Computed values

Crystal, Symmetry, Theory, Computed VBM–CBM gap [eV]
ordered GaP0.4As0.4Sb0.2, "R3m, #160", optB88-vdW, 0.00